Computed values

Crystal; Case; Method; Remark; ¹⁷O quadrupole coupling C_Q (eQV_zz/h) [MHz]
low-density amorphous structure of InGaZnO4 at 5.24 grams per cubic centimetre; "O atom (bonded to 2 In and 1 Ga; 3.02 Å from the defect) at an O vacancy holding two H (charge +2; as one H on metal and a hydroxyl; the missing O was bonded to 2 In and 2 Zn; nearest metals Zn at 1.9 Å, Zn at 2.0 Å, In at 2.3 Å, In at 2.7 Å and Ga at 3.5 Å)"; LAK on r2SCAN geometries; "such values missed their lab check; a learned potential made the glass"; 4.48